Formula & Symmetry & System & Functional & Remark & Result \\
\hline
In$_{5}$AsSb$_{4}$ & Cm & neutral vacancy on the Sb sublattice (site 2 of 2), 30 atoms/cell & SCAN & - & calculated E$_{LUMO}$ − E$_{HOMO}$ 0.000 eV \\
CaFeTaO5 & C2/c & neutral Fe-on-Ca antisite, 32-atom cell & DD-r2SCANH & - & calculated E$_{LUMO}$ − E$_{HOMO}$ 1.986 eV; net magnetic moment of the simulation cell (spin only) 4 μB; maximum site-projected spin moment 4.140 μB \\
CrF5 & Pbcm & Cl substituting for F (site 3 of 4), 1 in 20 & B1WC & - & calculated E$_{LUMO}$ − E$_{HOMO}$ 1.984 eV; net magnetic moment of the simulation cell (spin only) 4 μB; maximum site-projected spin moment 1.139 μB \\
AlIn$_{8}$As$_{9}$ & Cm & small pair separation & DFT-PBEsol & - & calculated E$_{LUMO}$ − E$_{HOMO}$ 0.000 eV \\
Mn$_{3}$PtS$_{8}$ & R$\bar{3}$m & neutral vacancy on the S sublattice (next to 2 Mn and 1 Pt), 24 atoms/cell & DFT (LDA) & doubtful: the moment doesn't fit the electron count, so bands are partly filled on this k-mesh & calculated E$_{LUMO}$ − E$_{HOMO}$ 0.000 eV \\
NbVO5 & Pnma & Au substituting for V, 1 in 4 & hybrid DFT (HSE06) & doubtful: the moment doesn't fit the electron count, so bands are partly filled on this k-mesh & calculated E$_{LUMO}$ − E$_{HOMO}$ 0.000 eV; net magnetic moment of the simulation cell (spin only) 1 μB; maximum site-projected spin moment 0.422 μB \\
hexagonal Gd2O3 & P-3m1 & N substituting for O (6-fold site), 1 in 18 & HISS & - & calculated E$_{LUMO}$ − E$_{HOMO}$ 3.149 eV; net magnetic moment of the simulation cell (spin only) 85 μB; maximum site-projected spin moment 6.920 μB \\
Ag$_{2}$FeGeSe$_{4}$ & Pm & substitutional Al on the Ge site, sublattice concentration 1/4 & DFT (LDA) & - & calculated E$_{LUMO}$ − E$_{HOMO}$ 0.000 eV \\
GaAl$_{3}$As$_{4}$ & R3m & neutral vacancy on the As sublattice (site 6 of 8), 48 atoms/cell & DFT (r2SCAN) & - & calculated E$_{LUMO}$ − E$_{HOMO}$ 0.000 eV \\
Mg$_{6}$Cd$_{15}$SbTe$_{20}$ & Cm & - & DFT (LDA) & - & calculated E$_{LUMO}$ − E$_{HOMO}$ 0.000 eV \\
La$_{8}$PtGe$_{5}$ & I$\bar{4}$ & - & AM05 & - & calculated E$_{LUMO}$ − E$_{HOMO}$ 0.000 eV \\
ZrWMoS$_{6}$ & - & neutral Mo-on-S antisite (next to 2 Mo and 1 W) in a sheet, 27 atoms/cell & hybrid DFT (HSE06) & - & calculated E$_{LUMO}$ − E$_{HOMO}$ 0.294 eV \\
Hf$_{2}$Se$_{3}$Te & Pm & substitutional Sb on the Se site (site 2 of 3), sublattice concentration 1/12 & HSE06+D3(BJ) & - & calculated E$_{LUMO}$ − E$_{HOMO}$ 0.000 eV \\
In2Ga3PSb4 & Cm & Sn substituting for Sb (next to 1 Ga and 3 In), 1 in 12 & r2SCAN+D3(BJ) & - & calculated E$_{LUMO}$ − E$_{HOMO}$ 0.000 eV \\
TaPd$_{23}$Sn$_{8}$ & P4/mmm & - & DFT (r2SCAN) & - & calculated E$_{LUMO}$ − E$_{HOMO}$ 0.000 eV \\
Pb$_{2}$CdSn$_{2}$S$_{5}$ & C2/m & neutral Sn-on-Pb antisite, 30 atoms/cell & DFT-PBEsol & - & calculated E$_{LUMO}$ − E$_{HOMO}$ 0.070 eV \\
NaAlP$_{2}$S$_{6}$ & Fdd2 & neutral Al-on-Na antisite, 40 atoms/cell & hybrid DFT (HSE06) & - & calculated E$_{LUMO}$ − E$_{HOMO}$ 1.783 eV \\
Si7GeSn6 & Imm2 & neutral Sn vacancy (site 5 of 6), 28-atom cell & r2SCAN+SOC & - & calculated E$_{LUMO}$ − E$_{HOMO}$ 0.000 eV \\
stannite-type Cu$_{2}$ZnGeSe$_{4}$ & - & - & SOGGA & - & calculated E$_{LUMO}$ − E$_{HOMO}$ 0.000 eV \\